Computed values

We ran r2SCAN+rVV10 on the (011) surface of CdNa₂Sb₂Yb (Pmc2₁) (Yb-terminated, with Sb beneath) and found that its vacuum work function is 3.52 eV.
We ran r2SCAN on the (100) surface of Mn7ZnN2 (P4/mmm) (ending in Mn3Zn over Mn4N2) and found that its vacuum work function is 4.36 eV.
We ran r2SCAN on the (0001) surface of Ag₆F₁₂Mn (R-3) (terminated by 3 F, with 3 F and 3 Ag beneath) and found that its vacuum work function is 6.41 eV.
When the (110) surface of Fe₅Ga (Cmmm) (terminated by half a plane of Ga, with Fe beneath) is calculated with r2SCAN, the vacuum work function is 4.46 eV.
We ran r2SCAN on the (001) surface of Al₄CeNi (Cmcm) (terminated by half a plane of Al, with Al and CeNiAl beneath) and found that its vacuum work function is 4.01 eV.
We ran r2SCAN on the (010) surface of Ir₄Ta₃W (Pmmm) (Ta₂Ir₂-terminated, with TaWIr₂ beneath) and found that its vacuum work function is 4.64 eV.
When the (011) surface of Ag₃Sn (Imm2) (Ag-terminated, with Sn beneath) is calculated with r2SCAN, the vacuum work function is 4.24 eV.
We ran r2SCAN on the (112) surface of AgGe₂PdSr (I-4m2) (Ge-terminated, with SrPdAg beneath) and found that its vacuum work function is 3.93 eV.
When the (001) surface of AuIn₂Na (Cmcm) (NaAu-terminated, with In beneath) is calculated with r2SCAN, the vacuum work function is 3.21 eV.
We ran r2SCAN on the (0001) surface of C₂SeTeZr₄ (P-6m2) (terminated by half a plane of Te, with Zr beneath) and found that its vacuum work function is 4.77 eV.
When the (101) surface of La5Si3O (I4/mcm) (ending in La over Si) is calculated with r2SCAN, the vacuum work function is 2.28 eV.
When the (100) surface of Ga₁₂Ho₄Ni (Im-3m) (terminated by half a plane of Ga, with NiGa₈ beneath) is calculated with r2SCAN, the vacuum work function is 4.26 eV.
When the (110) surface of LaPd₄Sb (Cmmm) (terminated by half a plane of Pd, with PdSb beneath) is calculated with r2SCAN, the vacuum work function is 4.69 eV.
We ran r2SCAN on the (101) surface of PdPtSr (Imma) (terminated by half a plane of Pt, with Sr beneath) and found that its vacuum work function is 2.62 eV.
When the (110) surface of AuCu₄Dy (F-43m) (terminated by half a plane of Cu, with DyCu₂Au beneath) is calculated with r2SCAN, the vacuum work function is 4.17 eV.
When the (100) surface of Ga₅Mn₂ (P4/mbm) (Ga-terminated, with Ga and Ga beneath) is calculated with r2SCAN, the vacuum work function is 4.50 eV.